Compound  Symmetry  Case  Theory  Wire-grid polarizer extinction ratio at 384 nm [dB]  WGP transmittance at 384 nm [%]
Dy3PbB  Pm-3m  gap: HSE06, wavelength: 384, period: 106, width: 32, height: 158  Meep, on r2SCAN  46.6  60